clean TiN(100), reaction RuCp2 → C10H9Ru* + H* (by C-H scission, on the surface's metal atoms; RuCp2 = bis(cyclopentadienyl)ruthenium) at a full inhibitor layer of pyridine (bound by pyridine → C5H4N* + ½ H2; 4.5 per nm²), less one molecule per cell,, 1.78 nm² surface unit cell, gas-phase pressure of 10 Pa by transition-state theory on r2SCAN+rVV10 (remark: not checked against measurements; a higher saddle may lie on the way; from a constrained structure, not a true saddle; other bonds change too; the inhibitors move aside, over an unknown barrier; with estimated vibrations) → Arrhenius activation energy of the reaction from the adsorbed state (250 °C) 3.15 eV, log10 of the prefactor of the reaction from the adsorbed state in s⁻¹ (250 °C) 12.8, log10 of the rate constant of the reaction from the adsorbed state in s⁻¹ (250 °C) -17.6, log10 of the reverse rate constant in s⁻¹ (250 °C) -2.0, log10 of the reaction probability per collision (250 °C) -29.2
indium zinc oxide (amorphous, 1 In per 5 Zn), O atom (bonded to 4 Zn; 2.68 Å from the defect) at an O vacancy holding two H (charge 0; as two H on metals; the missing O was bonded to 1 In and 3 Zn; nearest metals Zn at 2.0 Å, Zn at 2.1 Å, In at 2.4 Å, Zn at 2.6 Å and Zn at 2.6 Å) by r2SCAN meta-GGA (remark: such values missed their lab check; a learned potential made the glass) → quadrupole coupling C_Q of ¹⁷O 2.09 MHz, field-gradient asymmetry η 0.76